When an O atom (bonded to 4 Zn at 1.97 to 2.08 Å) in indium zinc oxide (amorphous, 1 In per 3 Zn) (quenched sample no. 6, free of defects) is calculated with LAK on r2SCAN geometries (remark: such values missed their lab check; a learned potential made the glass), the ¹⁷O C_Q is -2.33 MHz.